Simulation summary

TaNbVN3 (P3m1) | PBEsol | ΔE_f: -1.27 eV atom⁻¹
Pb3Si (P63mc) | revPBE | average DOS within approximately ±0.2 eV of the Fermi level: 0.327 states/eV per atom
Hf2ZrO6 (Immm) | PBE | calculated minimum direct band gap: 3.526 eV
Au2PdSn2Sb (P-4m2), at the lattice parameters of Au2InSn2Sb | PBE (remark: doubtful) | average DOS within approximately ±0.2 eV of the Fermi level: 0.458 states/eV per atom
SrAl2ZrO6 (R32), P = 4 GPa | HSE06@PBE | calculated electronic band gap: 5.56 eV
W3Mo2 (C2/m), +3% [001]/[010] shear strain | PBEsol | average DOS within approximately ±0.2 eV of the Fermi level: 0.519 states/eV per atom | E_strained − E_unstrained: 5.799 meV atom⁻¹ | shearing stress: 4.002 GPa
Cd2Zn6SeS5Te2 (Cmm2), +2% biaxial strain in the (001) plane, other dimensions held | HSE06@PBE | calculated electronic band gap: 1.61 eV
TiPt3Si4 (Pm), P = 6 GPa | WC | average DOS within approximately ±0.2 eV of the Fermi level: 0.565 states/eV per atom
RbLiAu2 (P4/mmm), P = 2 GPa | PBEsol (remark: doubtful) | mean Fermi velocity ⟨v_F⟩: 6.035 10⁵ m/s
PbMg4Se5 (I4/mmm), P = 3 GPa | PET-OMat-S (machine-learned potential) | mean atomic volume: 22.0 Å³/atom
Ta3MoC4 (Pm-3m) | PET-OMat-S (machine-learned potential) | compression modulus: 325 GPa
IrMoO5 (Pmma), +2.4% shear strain between [001] and [010] | PET-MAD-S 1.6 (machine-learned potential) | E_strained − E_unstrained: 1.493 meV atom⁻¹ | shearing stress: 1.696 GPa